Calculated properties

According to r2SCAN+rVV10, Ba₄IrAu (space group C2/c) has a Ba-5d N(EF) per eV per Ba atom of 0.52, an Ir-5d N(EF) per eV per Ir atom of 0.11 and an Au-5d N(EF) per eV per Au atom of 0.012. According to DFT (r2SCAN), Zr₃GeN₂ (space group P6₃/mmc) has a Zr-4d N(EF) per eV per Zr atom of 0.44, a Ge-4s N(EF) per eV per Ge atom of 0.036, a Ge-4p N(EF) per eV per Ge atom of 0.22 and a N-2p N(EF) per eV per N atom of 0.085. According to DFT (r2SCAN), BaMg₂Zn₂Ge₂ (space group R3̄m) has a Ba-5d N(EF) per eV per Ba atom of 0.53, a Zn-3d N(EF) per eV per Zn atom of 0.007, a Ge-4s N(EF) per eV per Ge atom of 0.018 and a Ge-4p N(EF) per eV per Ge atom of 0.19. According to DFT (r2SCAN), Hf₂TiPd₃ (space group Cmmm) has a Hf-5d N(EF) per eV per Hf atom of 0.77, a Ti-3d N(EF) per eV per Ti atom of 1.13 and a Pd-4d N(EF) per eV per Pd atom of 0.25. At the DFT (r2SCAN) level, TmRuSi (space group Pnma) shows a Tm-5d N(EF) per eV per Tm atom of 0.70, a Ru-4d N(EF) per eV per Ru atom of 0.80 and a Si-3p N(EF) per eV per Si atom of 0.48. At the DFT (r2SCAN) level, Ti3SiC (space group Pnma) shows a Ti-3d N(EF) per eV per Ti atom of 0.78, a Si-3p N(EF) per eV per Si atom of 0.12 and a C-2p N(EF) per eV per C atom of 0.073. At the DFT (r2SCAN) level, HfNiBC (space group P4/nmm) shows a Hf-5d N(EF) per eV per Hf atom of 0.52, a Ni-3d N(EF) per eV per Ni atom of 0.83, a B-2p N(EF) per eV per B atom of 0.24 and a C-2p N(EF) per eV per C atom of 0.15. At the DFT (r2SCAN) level, Pd₄Au₃In₄ (space group Immm) shows a Pd-4d N(EF) per eV per Pd atom of 0.20, an Au-5d N(EF) per eV per Au atom of 0.060, an In-5s N(EF) per eV per In atom of 0.096 and an In-5p N(EF) per eV per In atom of 0.32. According to DFT (r2SCAN), pyrite-type palladium diantimonide has a Pd-4d N(EF) per eV per Pd atom of 0.11, a Sb-5s N(EF) per eV per Sb atom of 0.034 and a Sb-5p N(EF) per eV per Sb atom of 0.33. According to DFT (r2SCAN), Sc₂Mn₃ (space group Cmce) has a Sc-3d N(EF) per eV per Sc atom of 1.03 and a Mn-3d N(EF) per eV per Mn atom of 0.56. At the DFT (r2SCAN) level, Ti₄Bi₂N (space group I4/mmm) shows a Ti-3d N(EF) per eV per Ti atom of 0.71, a Bi-6s N(EF) per eV per Bi atom of 0.019, a Bi-6p N(EF) per eV per Bi atom of 0.26 and a N-2p N(EF) per eV per N atom of 0.084. According to DFT (r2SCAN), Ti₄RuAg (space group P4/mmm) has a Ti-3d N(EF) per eV per Ti atom of 0.49, a Ru-4d N(EF) per eV per Ru atom of 0.18 and an Ag-4d N(EF) per eV per Ag atom of 0.039.